DFT results

Task: estimate the BEEF-vdW result for La3PAs2 (space group Immm).
Answer: mean density of states in a window of roughly ±0.2 eV centred on EF 0.058 states/eV per atom

Q: What does DFT-HSE06 give for the (001) surface of MgPd2As (space group Pnma) (14.0-Å-thick slab)?
A: The mean density of states in a window of roughly ±0.2 eV centred on EF is 0.329 states/eV per atom.

Q: What does DFT-PBEsol give for a (110) film of ThIrBi (about 7 Å thick, with Y for the outermost Th)?
A: The mean density of states in a window of roughly ±0.2 eV centred on EF is 0.876 states/eV per atom.

Q: What does DFT-r2SCAN give for the (001) surface of SrNi2In2 (space group C2/m) (9.6-Å-thick slab) (remark: doubtful)?
A: The mean density of states in a window of roughly ±0.2 eV centred on EF is 0.753 states/eV per atom.

Task: estimate the DFT-HSE06 result for the (11-20) surface of RhTeS2 (space group R-3m) (10.6-Å-thick slab).
Answer: mean density of states in a window of roughly ±0.2 eV centred on EF 0.221 states/eV per atom

Task: estimate the MS-PBEl result for L10 VIr.
Answer: mean density of states in a window of roughly ±0.2 eV centred on EF 1.043 states/eV per atom and average Fermi velocity 4.462 10⁵ m/s

Task: estimate the DFT-r2SCAN result for the (100) surface of Ag4Cu3 (space group I4mm) (4.2-Å-thick slab).
Answer: mean density of states in a window of roughly ±0.2 eV centred on EF 0.275 states/eV per atom

Task: estimate the DFT-r2SCAN result for the (101) surface of MnNi2 (space group I41/amd) (10.4 Å film).
Answer: mean density of states in a window of roughly ±0.2 eV centred on EF 0.631 states/eV per atom and maximum local spin moment 4.135 μ_B